Simulation summary

Formula & Symmetry & Functional & Energy of formation [eV per atom] \\
\hline
trigonal InAg6Ba2 & No. 164 & r²SCAN & -0.21 \\
Cu3FeCr8Se16 & P-4m2 & r²SCAN & -0.72 \\
trigonal GaMgNaF6 & No. 163 & r²SCAN & -3.26 \\
MnAuSn & F-43m & r²SCAN & -0.26 \\
tetragonal Au3CoY4 & No. 123 & r²SCAN & -0.71 \\
Pt2AuZn6 & C2/m & r²SCAN & -0.37 \\
orthorhombic NiTiZr & No. 62 & r²SCAN & -0.31 \\
tetragonal SnCs2I5Cl & No. 107 & r2SCAN+rVV10 & -1.20 \\
monoclinic NiTi2Ge2 & No. 12 & r²SCAN & -0.63 \\
cubic WSrBa2O6 & No. 225 & r²SCAN & -2.97 \\
rhombohedral SrNa4As2 & No. 166 & r2SCAN+rVV10 & -0.73 \\
tetragonal Sc2Ca2Sb2O & No. 139 & r²SCAN & -1.74 \\
monoclinic NpCeSr2S6 & No. 14 & r2SCAN+rVV10 & -2.14 \\
monoclinic NpCs3Br6 & No. 14 & r2SCAN+rVV10 & -2.01 \\
CsMnTe2 & C2/m & r2SCAN+rVV10 & -0.86 \\
orthorhombic MgAcLaO4 & No. 63 & r²SCAN & -3.42 \\
SrMgRh & I4/mmm & r²SCAN & -0.29 \\
orthorhombic CrCs2Br2Cl4 & No. 69 & r2SCAN+U+rVV10 & -1.58 \\
Zr4Fe2N & Fd-3m & r²SCAN & -0.62 \\
orthorhombic platinum hexafluoride (PtF6) & No. 62 & r2SCAN+rVV10 & -1.25 \\
monoclinic Sn2CdS2Br2 & No. 12 & r2SCAN+rVV10 & -0.72 \\
monoclinic CdLiRbS2 & No. 12 & r2SCAN+rVV10 & -1.22 \\
MgRh2Ga3 & Cmmm & r²SCAN & -0.56 \\
tetragonal Bi3AgPt4Ba2 & No. 115 & r2SCAN+rVV10 & -0.60 \\